First-principles data

monoclinic HfO2 (P21/c) alloyed with Ti at 6.25% of the metal sites, coherent with the (001) plane of the polar phase at +3% biaxial strain, in its own most stable orientation, one SQS supercell (Hf30Ti2O64)
functional: DFT (LDA)
remark: not checked against measurements
smallest pseudocubic lattice constant: 5.014 Å
middle pseudocubic lattice parameter: 5.107 Å
maximum pseudocubic lattice parameter: 5.325 Å

tetragonal (P42/nmc) Hf0.75Zr0.25O2 with Ga on 6.25% of the cation sites and compensating vacancies on 1.56% of the O sites, stress-free, one quasi-random Hf23Zr7Ga2O63 cell
functional: r²SCAN+rVV10
remark: not checked against measurements; the tetragonal cell is distorted, and is tetragonal only on average
smallest pseudocubic lattice constant: 5.054 Å
middle pseudocubic lattice parameter: 5.065 Å
maximum pseudocubic lattice parameter: 5.169 Å